Calculated properties

[harmonic transition-state theory on RPBE//rev-vdW-DF2] the reaction BHF2* → BF2* + H* on Mo(321): log₁₀ of the forward rate constant k_f (s⁻¹) at 200 °C = 13.0, log₁₀ of the forward rate constant k_f (s⁻¹) at 300 °C = 13.1, log₁₀ of the forward rate constant k_f (s⁻¹) at 400 °C = 13.1, log10 of the backward rate constant in site⁻¹ s⁻¹ at 300 °C and unit coverages = 10.1, log10 of the reaction probability per incident gas molecule at 300 °C = 0.0
[harmonic transition-state theory on RPBE//rev-vdW-DF2] reaction Rh(PF3)* → Rh* + PF3* on Rh(111) precovered with 3.0 PF3 per nm², cell cross-section 1.01 nm^2 (remark: the layer rearranges into a higher form than its reference, and a lower one may exist; no saddle, and the path may rise further): log₁₀ of the forward rate constant k_f (s⁻¹) at 200 °C = 3.6, log₁₀ of the forward rate constant k_f (s⁻¹) at 300 °C = 5.0, log₁₀ of the forward rate constant k_f (s⁻¹) at 400 °C = 6.1, log10 of the backward rate constant in site⁻¹ s⁻¹ at 300 °C and unit coverages = 5.2